Computed values

optB88-vdW on rev-vdW-DF2 geometries gives an ordered monolayer of the thiol C11H25NS (R-SH → RS* + ½ H2, R = 11-aminoundecyl) on pristine Cu(100) (coverage 5.26 molecules nm⁻², 2 per surface cell) (remark: this kind of calculation missed its lab check; without the metal adatoms that real thiolates bind; such changes were mostly too negative; noisy by about 0.05 eV) a WF shift vs. uncoated substrate of -2.36 eV.
BEEF-vdW on rev-vdW-DF2 geometries gives an ordered monolayer of the phosphonic acid C11H26NO3P (R-PO(OH)2 → RPO3H* + ½ H2, R = 11-aminoundecyl) on pristine Rh(111) (coverage 4.6 molecules nm⁻², 2 per surface cell) (remark: this kind of calculation missed its lab check; such changes were mostly too negative) a WF shift vs. uncoated substrate of -1.40 eV.
optB88-vdW on rev-vdW-DF2 geometries predicts that an ordered monolayer of the alcohol C18H38O (R-OH → RO* + H*, R = octadecyl, H* on a surface anion) on pristine MgO(100) (coverage 3.25 molecules nm⁻², 2 per surface cell) (remark: this kind of calculation missed its lab check; such changes were mostly too negative; protons moved, so the layer isn't quite the equation's product) has a Φ_coated − Φ_uncoated (step in E_vac at zero band bending) of 0.01 eV.
optB88-vdW on rev-vdW-DF2 geometries predicts that an ordered monolayer of the carboxylic acid C13H10O2 (R-COOH → RCOO* + H*, R = biphenyl-4-yl, H* on a surface anion) on uncoated rutile-phase SnO₂(110) (coverage 2.33 molecules nm⁻², 1 per surface cell) (remark: this kind of calculation missed its lab check; sensitive to the slab's thickness; such changes were mostly too negative) has a Φ_coated − Φ_uncoated (step in E_vac at zero band bending) of -1.99 eV.
BEEF-vdW on rev-vdW-DF2 geometries gives an ordered monolayer of the carboxylic acid C12H25NO2 (R-COOH → RCOO* + ½ H2, R = 11-aminoundecyl) on pristine Ta(110) (coverage 5.21 molecules nm⁻², 2 per surface cell) (remark: this kind of calculation missed its lab check; such changes were mostly too negative; a carboxylate has bent over, and binds through its carbon too) a WF shift vs. uncoated substrate of -1.43 eV.
BEEF-vdW on rev-vdW-DF2 geometries gives an ordered monolayer of the thiol C6HF5S (R-SH → RS* + ½ H2, R = pentafluorophenyl) on pristine NiAl(110) (coverage 3.46 molecules nm⁻², 2 per surface cell) (remark: this kind of calculation missed its lab check; such changes were mostly too negative) a WF shift vs. uncoated substrate of 0.38 eV.
r²SCAN+rVV10 on rev-vdW-DF2 geometries gives an ordered monolayer of the carboxylic acid C13H26O2 (R-COOH → RCOO* + ½ H2, R = dodecyl) on pristine TiC(100) (coverage 3.57 molecules nm⁻², 1 per surface cell) (remark: this kind of calculation missed its lab check; such changes were mostly too negative) a WF shift vs. uncoated substrate of -0.39 eV.
r²SCAN+rVV10 on rev-vdW-DF2 geometries predicts that an ordered monolayer of the carboxylic acid C5H10O2 (R-COOH → RCOO* + ½ H2, R = butyl) on bare Nb(110) (3.72 molecules per nm², 2 per cell) (remark: this kind of calculation missed its lab check; such changes were mostly too negative; a carboxylate has bent over, and binds through its carbon too) has a WF shift vs. uncoated substrate of -1.18 eV.
optB88-vdW on rev-vdW-DF2 geometries predicts that an ordered monolayer of the aminosilane C12H29NSi (O-H* + R-SiMe2(NMe2) → O-SiMe2R* + HNMe2, R = octyl) on hydroxylated m-ZrO₂ (1̄11) facet with 4.5 bridging OH groups per nm² (coverage 2.25 molecules nm⁻², 1 per surface cell) (remark: this kind of calculation missed its lab check; such changes were mostly too negative; includes a rearrangement of the surface) has a Φ_coated − Φ_uncoated (step in E_vac at zero band bending) of 0.16 eV.
BEEF-vdW on rev-vdW-DF2 geometries gives an ordered monolayer of the thiol C10H5F17S (R-SH → RS* + ½ H2, R = 1H,1H,2H,2H-perfluorodecyl) on pristine Ir(111) (coverage 3.14 molecules nm⁻², 2 per surface cell) (remark: this kind of calculation missed its lab check; such changes were mostly too negative) a WF shift vs. uncoated substrate of -0.32 eV.
rev-vdW-DF2 gives an ordered monolayer of the phosphonic acid C12H27O3P (R-PO(OH)2 → RPO3H* + H*, R = dodecyl, H* on a surface anion) on bare tetragonal SrTiO3(001), TiO2-ended (coverage 3.3 molecules nm⁻², 1 per surface cell) (remark: this kind of calculation missed its lab check; such changes were mostly too negative) a Φ_coated − Φ_uncoated (step in E_vac at zero band bending) of -0.90 eV.
r²SCAN+rVV10 on rev-vdW-DF2 geometries predicts that an ordered monolayer of the carboxylic acid C12H24O2 (R-COOH → RCOO* + ½ H2, R = undecyl) on pristine Au(111) (coverage 5.49 molecules nm⁻², 2 per surface cell) (remark: this kind of calculation missed its lab check; such changes were mostly too negative; without the herringbone reconstruction) has a WF shift vs. uncoated substrate of -0.79 eV.
optB88-vdW on rev-vdW-DF2 geometries predicts that an ordered monolayer of the alkyne C8H6 (R-C≡CH → RCC* + ½ H2, R = phenyl) on pristine TiN(100) (coverage 3.74 molecules nm⁻², 1 per surface cell) (remark: this kind of calculation missed its lab check; such changes were mostly too negative; noisy by about 0.05 eV) has a WF shift vs. uncoated substrate of 1.05 eV.
BEEF-vdW on rev-vdW-DF2 geometries gives an ordered monolayer of the sulfonic acid C10H5F17O3S (R-SO3H → RSO3* + ½ H2, R = 1H,1H,2H,2H-perfluorodecyl) on pristine Pt(111) (coverage 3.75 molecules nm⁻², 1 per surface cell) (remark: this kind of calculation missed its lab check; such changes were mostly too negative; includes a rearrangement of the surface) a WF shift vs. uncoated substrate of -0.34 eV.
rev-vdW-DF2 predicts that an ordered monolayer of the phosphonic acid C12H27O3P (R-PO(OH)2 → RPO3H* + H*, R = dodecyl, H* on a surface anion) on bare ZnO(101̄0) in the wurtzite structure (coverage 2.98 molecules nm⁻², 1 per surface cell) (remark: this kind of calculation missed its lab check; such changes were mostly too negative) has a Φ_coated − Φ_uncoated (step in E_vac at zero band bending) of -0.62 eV.
optB88-vdW on rev-vdW-DF2 geometries gives an ordered monolayer of the alcohol C10H5F17O (R-OH → RO* + H*, R = 1H,1H,2H,2H-perfluorodecyl, H* on a surface anion) on pristine GaN(101̄0) (coverage 3.04 molecules nm⁻², 1 per surface cell) (remark: this kind of calculation missed its lab check; such changes were mostly too negative) a Φ_coated − Φ_uncoated (step in E_vac at zero band bending) of 0.85 eV.
BEEF-vdW on rev-vdW-DF2 geometries gives an ordered monolayer of the phosphonic acid C18H39O3P (R-PO(OH)2 → RPO3* + H2, R = octadecyl) on pristine Ni(111) (coverage 3.85 molecules nm⁻², 1 per surface cell) (remark: this kind of calculation missed its lab check; such changes were mostly too negative) a WF shift vs. uncoated substrate of -0.45 eV.
r²SCAN+rVV10 on rev-vdW-DF2 geometries gives an ordered monolayer of the carboxylic acid C11H5F17O2 (R-COOH → RCOO* + ½ H2, R = 1H,1H,2H,2H-perfluorodecyl) on pristine Al(111) (coverage 3.63 molecules nm⁻², 1 per surface cell) (remark: this kind of calculation missed its lab check; such changes were mostly too negative; a thicker slab binds a little more weakly) a WF shift vs. uncoated substrate of 0.32 eV.
BEEF-vdW on rev-vdW-DF2 geometries predicts that an ordered monolayer of the silanetriol C12H12O3Si (O-H* + R-Si(OH)3 → O-Si(OH)2R* + H2O, R = biphenyl-4-yl) on 4H-SiC(0001), with one OH on each top Si atom (4.07 molecules per nm², 2 per cell) (remark: this kind of calculation missed its lab check; on the hexagonally stacked one of this polytype's two terraces; such changes were mostly too negative; the silanes aren't cross-linked; the uncoated slab has two close forms, which differ in work function) has a Φ_coated − Φ_uncoated (step in E_vac at zero band bending) of -0.86 eV.
BEEF-vdW on rev-vdW-DF2 geometries gives an ordered monolayer of the carboxylic acid C13H10O2 (R-COOH → RCOO* + H*, R = biphenyl-4-yl, H* on a surface anion) on bare m-HfO₂(001) surface (coverage 3.79 molecules nm⁻², 2 per surface cell) (remark: this kind of calculation missed its lab check; such changes were mostly too negative; the surface may rebuild to a lower form; includes a rearrangement of the surface) a Φ_coated − Φ_uncoated (step in E_vac at zero band bending) of -2.38 eV.
rev-vdW-DF2 gives an ordered monolayer of the carboxylic acid C19H38O2 (R-COOH → RCOO* + ½ H2, R = octadecyl) on bare Co(0001) (4.76 molecules per nm², 1 per cell) (remark: this kind of calculation missed its lab check; such changes were mostly too negative) a WF shift vs. uncoated substrate of -1.67 eV.
rev-vdW-DF2 gives an ordered monolayer of the carboxylic acid C7H5F9O2 (R-COOH → RCOO* + ½ H2, R = 1H,1H,2H,2H-perfluorohexyl) on pristine Ag(111) (coverage 3.47 molecules nm⁻², 1 per surface cell) (remark: this kind of calculation missed its lab check; such changes were mostly too negative) a WF shift vs. uncoated substrate of 1.40 eV.
rev-vdW-DF2 predicts that an ordered monolayer of the carboxylic acid C19H38O2 (R-COOH → RCOO* + H*, R = octadecyl, H* on a surface anion) on uncoated rutile-phase GeO₂(110) (coverage 4.2 molecules nm⁻², 3 per surface cell) (remark: this kind of calculation missed its lab check; sensitive to the slab's thickness; such changes were mostly too negative) has a Φ_coated − Φ_uncoated (step in E_vac at zero band bending) of -1.71 eV.
optB88-vdW on rev-vdW-DF2 geometries gives an ordered monolayer of the carboxylic acid C5H10O2 (R-COOH → RCOO* + ½ H2, R = butyl) on pristine Pd(111) (coverage 3.81 molecules nm⁻², 1 per surface cell) (remark: this kind of calculation missed its lab check; r2SCAN+rVV10's magnetism here may be an artefact; such changes were mostly too negative; noisy by about 0.05 eV) a WF shift vs. uncoated substrate of -0.92 eV.
BEEF-vdW on rev-vdW-DF2 geometries predicts that an ordered monolayer of the carboxylic acid C8H8O2 (R-COOH → RCOO* + H*, R = benzyl, H* on a surface anion) on bare m-WO₃(001) surface (coverage 3.69 molecules nm⁻², 2 per surface cell) (remark: this kind of calculation missed its lab check; such changes were mostly too negative; protons moved, so the layer isn't quite the equation's product) has a Φ_coated − Φ_uncoated (step in E_vac at zero band bending) of -2.07 eV.
r²SCAN+rVV10 on rev-vdW-DF2 geometries gives an ordered monolayer of the phosphonic acid C18H39O3P (R-PO(OH)2 → RPO3H* + ½ H2, R = octadecyl) on bare Ti(0001) (3.85 molecules per nm², 2 per cell) (remark: this kind of calculation missed its lab check; r2SCAN+rVV10's magnetism here may be an artefact; such changes were mostly too negative; a packing that reacted further is lower, so the layer may not last; without spin, though the layer may be magnetic) a WF shift vs. uncoated substrate of -2.50 eV.
r²SCAN+rVV10 on rev-vdW-DF2 geometries gives an ordered monolayer of the silanetriol C6H3F5O3Si (O-H* + R-Si(OH)3 → O-Si(OH)2R* + H2O, R = pentafluorophenyl) on hydroxylated α-Al2O3(0001), with 15.3 bridging OH per nm² (3.41 molecules per nm², 2 per cell) (remark: this kind of calculation missed its lab check; such changes were mostly too negative; the silanes aren't cross-linked) a Φ_coated − Φ_uncoated (step in E_vac at zero band bending) of 1.87 eV.
r²SCAN+rVV10 on rev-vdW-DF2 geometries gives an ordered monolayer of the carboxylic acid C13H26O2 (R-COOH → RCOO* + H*, R = dodecyl, H* on a surface anion) on bare RuO2(110) (2.55 molecules per nm², 1 per cell) (remark: this kind of calculation missed its lab check; r2SCAN+rVV10's magnetism here may be an artefact; such changes were mostly too negative; without spin, though the layer may be magnetic) a WF shift vs. uncoated substrate of -0.88 eV.
BEEF-vdW on rev-vdW-DF2 geometries gives an ordered monolayer of the amine C18H39N (R-NH2 → RNH2*, R = octadecyl) on uncovered β-Ga₂O₃ (010) surface (coverage 1.46 molecules nm⁻², 1 per surface cell) (remark: this kind of calculation missed its lab check; such changes were mostly too negative) a Φ_coated − Φ_uncoated (step in E_vac at zero band bending) of -1.01 eV.